Calculated properties

| Compound | System | Functional | Remark | NQCC C_Q for Ga-71 [MHz] |
|---|---|---|---|---|
| amorphous InGaZnO4 (cooled at 270 K/ps) | Ga atom (bonded to 4 O; 3.42 Å from the defect) at an O vacancy holding one H (charge +1; as H on metal; the missing O was bonded to 1 In and 3 Zn; nearest metals Zn at 1.9 Å, Zn at 1.9 Å, Zn at 2.3 Å, In at 2.4 Å and Ga at 3.6 Å) | LAK on r2SCAN geometries | such values missed their lab check; a learned potential made the glass; the sign means little, as η is near 1 | -12.0 |